Calculated properties

Compound, Space group, Method, Bulk modulus [GPa]
Ag3Pt2, No. 84, DFT (PBEsol), 169
Sn4ZrS10, No. 12, PET-OMAD-S+D3(BJ) (machine-learned potential), 44
NaLi2Rh3S6, R-3, PET-OMat-S (machine-learned potential), 68
Ni8Co3Fe, No. 162, MACE-MPA-0 (machine-learned potential), 207